{"formula": "elementary step N2O(ad) → N2(ad) + O(ad) on acac-modified Ru(0001) (ligand density 2.5 nm⁻²)", "case": "1.59 nm² cell, acac: acetylacetonate", "xc": "optB88-vdW//rev-vdW-DF2", "remark": "the same calculation in rev-vdW-DF2 missed its lab check on clean surfaces' barriers; the clean surface's value is doubtful; the clean surface's cell may differ in width", "energy of the transition state less that on the clean surface, both relative to the gas [eV]": -0.16}